Within MVS, a (101)-oriented slab of Ca2ScPd3 (thickness t ≈ 10 Å (ordered-cell indices)) is found to have a workfunction of 3.24 eV.

The (0001) surface of Cu3In (space group P63/mmc) (10.7 Å film) was studied in HSE06, where its workfunction equals 4.59 eV.

Within HSE06, a (010)-oriented slab of Sc2NiAs (around 9 Å in thickness, indices relative to the ordered structure's axes, outermost Ni exchanged for Pt) (remark: doubtful) is found to have a workfunction of 4.09 eV.

Within HSE06+D3(BJ), a sheet of TaNiTe2 (space group Pmna) (1 layer) is found to have a workfunction of 4.45 eV.

Within HSE06, the (101) surface of Nb4CrSi3 (space group I4/mcm, tetragonal) (4.4 Å thick film) is found to have a workfunction of 4.17 eV.

Within PBEsol, the (110) surface of MgAgBi (space group F-43m, cubic) (7.0 Å thick film) is found to have a workfunction of 4.17 eV.

The (10-10) surface of Y3AgAl3Ge2 (space group P-62m, hexagonal) (12.1 Å thick film) was studied in r2SCAN, where its workfunction equals 2.88 eV.

The (100) surface of Ag2CuSnSe4 (space group I-42m, tetragonal) (5.7 Å thick film) was studied in BEEF-vdW, where its workfunction equals 5.29 eV.

A two-dimensional crystal of PdV2S2Se4 (space group C2/m, monoclinic) (1-layer-thick film) was studied in r2SCAN+rVV10, where its workfunction equals 5.49 eV.

The (001) surface of Hf2Zr2Nb3N7 (space group C2/m, monoclinic) (14.0 Å thick film) was studied in r2SCAN, where its workfunction equals 2.60 eV.

The (110) surface of MgZrZn2 (space group Fm-3m) (6.9 Å film) was studied in r2SCAN+D3(BJ), where its workfunction equals 4.48 eV.

The (110) surface of Pd4AuSn (space group C2/m) (14.2 Å film) was studied in HSE06, where its workfunction equals 4.69 eV.

The (010) surface of NbRuP (space group Pnma, orthorhombic) (5.6 Å thick film) was studied in WC, where its workfunction equals 4.18 eV.

A (10-10)-oriented slab of V2W (parent-cubic {211} orientation, thickness of about 11 Å, with replacement of the outermost vanadium by chromium) was studied in HISS+SOC, where its workfunction equals 4.34 eV.

Within r2SCAN, the (110) surface of ZrAu2Ga (space group Fm-3m) (9.3 Å film) is found to have a workfunction of 4.66 eV.

The (110) surface of Ta2AuAl (space group P4mm, tetragonal) (4.0 Å thick film) was studied in HSEsol (remark: doubtful), where its workfunction equals 4.69 eV.